DFT results

crystal	experimental value	functional	remark	result
BaTiO3/BaxSr1−xTiO3 (x = 0.5) interface on a (001) SrTiO3 substrate	-	a dielectric-dependent hybrid with spin–orbit coupling	-	VBM of BaTiO3 relative to Ba0.5Sr0.5TiO3 0.0175 eV; calculated energy gap of BaTiO3 3.20 eV; calculated energy gap of Ba0.5Sr0.5TiO3 3.30 eV
Im-3m Na(110) on Pnma Pt2Ge3(201), fit 4	-	r²SCAN+rVV10	-	ideal work of separation 1.47 J/m²; shortest nearest-neighbour distance across the interface 2.86 Å; contact potential across the interface -1.80 eV
Ca/Si(110) metal-semiconductor junction	Ca on Si: Schottky barrier for electrons 0.4 eV (300 K, n-type, highest reported value)	r²SCAN with HSE06 band edges	-	n-type Schottky barrier 0.568 eV; p-type Schottky barrier 0.551 eV
P21/c TlAsS2(001)/F-43m NbFeSb(100) interface	-	r²SCAN+rVV10	-	ideal work of separation 2.32 J/m²; shortest nearest-neighbour distance across the interface 2.21 Å; interface dipole 0.582 eV
Pm-3m CsBr(110) on P21/c As2Se3(010)	-	r²SCAN+rVV10	-	ideal work of separation 0.300 J/m²; shortest nearest-neighbour distance across the interface 3.35 Å; interface dipole -0.404 eV
Zn(0001) on NaF(001) (rock salt structure)	-	r²SCAN+rVV10	this method failed a lab check: a work of adhesion's change between two substrates	ideal work of separation 0.320 J/m²; Wad (capped at 2γ_metal) 0.325 J/m²; contact angle θ 116 deg
Cmcm CrB(010) on Im-3m Fe(100)	-	r²SCAN+rVV10	-	ideal work of separation 6.67 J/m²; shortest nearest-neighbour distance across the interface 2.21 Å; contact potential across the interface 0.507 eV
Im-3m Nb(110) on Pnma CaSc2O4(001)	-	r²SCAN+rVV10	this method failed a lab check: work of separation	ideal work of separation 1.90 J/m²